DFT results

chromium dinitride (CrN2) (P-6m2), neutral N self-interstitial, 36-atom supercell | RS-DDH | net spin magnetic moment per cell 1 Bohr magnetons | maximum local spin moment 0.561 Bohr magnetons
zinc-blende magnesium telluride, Hf-for-Mg substitution, on 1 of 16 sublattice sites | r²SCAN+D3(BJ)-ATM | net spin magnetic moment per cell 2 Bohr magnetons | maximum local spin moment 1.134 Bohr magnetons
ordered BaZr0.5Ti0.5N2 (P4mm), O-for-N substitution (next to 1 Zr), on 1 of 16 sublattice sites | PBEsol+U (remark: doubtful) | net spin magnetic moment per cell 0.333 Bohr magnetons | maximum local spin moment 0.034 Bohr magnetons
copper(I) tetracyanoborate (CuBC4N4) (P-43m), Hf-for-Cu substitution, on 1 of 4 sublattice sites | PBEsol | net spin magnetic moment per cell 1 Bohr magnetons | maximum local spin moment 0.179 Bohr magnetons